{"formula": "B2 RuAl", "sg": "Pm-3m, no. 221", "case": "zirconium on the ruthenium site", "xc": "GGA-PBEsol", "remark": "not checked against measurements", "defect relaxation volume [Å3]": 10.1, "formation energy sensitivity to equibiaxial tensile strain in the (001) plane, ∂E_form/∂ε [meV/%]": -146, "strain derivative of the defect formation energy under uniaxial tension along [100] [meV/%]": -49}
{"formula": "SiOCH model surface of methylated a-SiO2 (2.8 Si-CH3/nm², 1.4 OH/nm²)", "case": "reaction benzotriazole → C6H4N3* + H* (by N-H scission, opening one of the surface's Si-O bonds), 1.45 nm² cell", "xc": "HSE06-D3(BJ)//r2SCAN+rVV10", "remark": "r2SCAN+rVV10 missed its lab check on barriers; one patch of a glass that a learned potential made; the slab may have a lower form", "activation barrier relative to the adsorbed state [eV]": 1.96, "energy of the transition state with respect to the separated reactants [eV]": 0.93}